Simulation summary

We ran PBEsol on InGa₃P₄ (P3m1) and found that its V/N is 21.4 Å3/atom.